| Compound | System | Theory | Remark | Result |
|---|---|---|---|---|
| pair of neutral K and Zr atoms in vacuum | ΔE = E_pair − ΣE_atom, lowest electronic state identified | scalar-relativistic Hartree-Fock | not checked against measurements | interatomic potential at 1.2 Å 66.48 eV; interatomic potential at 1.3 Å 47.24 eV; interatomic potential at 1.4 Å 33.84 eV; interatomic potential at 1.5 Å 24.31 eV; interatomic potential at 1.6 Å 17.48 eV; interatomic potential at 1.8 Å 9.114 eV |
| pair of neutral B and Ar atoms in vacuum | ΔE = E_pair − ΣE_atom, lowest electronic state identified | scalar-relativistic LDA | not checked against measurements | interatomic potential at 2.2 Å 0.074 eV; interatomic potential at 2.4 Å -0.056 eV; interatomic potential at 2.6 Å -0.104 eV; interatomic potential at 2.8 Å -0.110 eV; interatomic potential at 3 Å -0.097 eV |
| pair of neutral V and Y atoms in vacuum | ΔE = E_pair − ΣE_atom, lowest electronic state identified | scalar-relativistic Hartree-Fock | not checked against measurements | interatomic potential at 2 Å 3.328 eV; interatomic potential at 2.2 Å 1.902 eV |
| an isolated pair of neutral Al and K atoms | lowest electronic state found, relative to the separate atoms | scalar-relativistic Hartree-Fock | not checked against measurements | interatomic potential at 0.9 Å 116.3 eV; interatomic potential at 1 Å 82.71 eV; interatomic potential at 1.1 Å 57.20 eV; interatomic potential at 1.2 Å 39.38 eV; interatomic potential at 1.3 Å 27.36 eV; interatomic potential at 1.4 Å 19.34 eV |
| an isolated pair of neutral Ru and Ba atoms | lowest electronic state found, relative to the separate atoms | scalar-relativistic ωB97M-V | not checked against measurements | interatomic potential at 0.8 Å 667.1 eV; interatomic potential at 0.9 Å 422.8 eV; interatomic potential at 1 Å 266.1 eV; interatomic potential at 1.1 Å 166.0 eV; interatomic potential at 1.2 Å 102.8 eV; interatomic potential at 1.3 Å 63.15 eV |
| pair of neutral Ne and Cr atoms in vacuum | ΔE = E_pair − ΣE_atom, lowest electronic state identified | scalar-relativistic LDA | not checked against measurements | interatomic potential at 2.6 Å 0.028 eV; interatomic potential at 2.8 Å -0.007 eV |
| pair of neutral C and Ga atoms in vacuum | ΔE = E_pair − ΣE_atom, lowest electronic state identified | scalar-relativistic Hartree-Fock | not checked against measurements | interatomic potential at 0.4 Å 767.2 eV; interatomic potential at 0.45 Å 545.7 eV; interatomic potential at 0.5 Å 390.9 eV; interatomic potential at 0.6 Å 212.2 eV; interatomic potential at 0.7 Å 123.9 eV; interatomic potential at 0.8 Å 76.47 eV |
| pair of neutral P and Ge atoms in vacuum | ΔE = E_pair − ΣE_atom, lowest electronic state identified | scalar-relativistic LDA | not checked against measurements | interatomic potential at 1.1 Å 45.47 eV; interatomic potential at 1.2 Å 28.52 eV; interatomic potential at 1.3 Å 16.85 eV; interatomic potential at 1.4 Å 8.842 eV; interatomic potential at 1.5 Å 3.469 eV; interatomic potential at 1.6 Å -0.028 eV |
| pair of neutral S and Tl atoms in vacuum | ΔE = E_pair − ΣE_atom, lowest electronic state identified | scalar-relativistic MP2 | not checked against measurements | interatomic potential at 0.5 Å 1859.2 eV; interatomic potential at 0.6 Å 1052.9 eV; interatomic potential at 0.7 Å 631.3 eV; interatomic potential at 0.8 Å 381.6 eV; interatomic potential at 0.9 Å 234.0 eV |
| pair of neutral Li and Cd atoms in vacuum | ΔE = E_pair − ΣE_atom, lowest electronic state identified | scalar-relativistic ωB97M-V | not checked against measurements | interatomic potential at 0.35 Å 849.3 eV; interatomic potential at 0.4 Å 598.0 eV; interatomic potential at 0.45 Å 433.3 eV; interatomic potential at 0.5 Å 322.8 eV; interatomic potential at 0.6 Å 191.9 eV; interatomic potential at 0.7 Å 120.3 eV |
| an isolated pair of neutral N and Ba atoms | lowest electronic state found, relative to the separate atoms | scalar-relativistic MP2 | not checked against measurements | interatomic potential at 0.6 Å 450.2 eV; interatomic potential at 0.7 Å 274.6 eV; interatomic potential at 0.8 Å 173.2 eV; interatomic potential at 0.9 Å 108.4 eV; interatomic potential at 1 Å 66.15 eV; interatomic potential at 1.1 Å 39.23 eV |
| pair of neutral Y and Pb atoms in vacuum | ΔE = E_pair − ΣE_atom, lowest electronic state identified | scalar-relativistic CCSD(T) | not checked against measurements; lacks spin-orbit coupling, which matters here | interatomic potential at 1.1 Å 189.9 eV; interatomic potential at 1.2 Å 127.7 eV; interatomic potential at 1.3 Å 87.25 eV; interatomic potential at 1.4 Å 60.13 eV; interatomic potential at 1.5 Å 41.25 eV; interatomic potential at 1.6 Å 28.16 eV |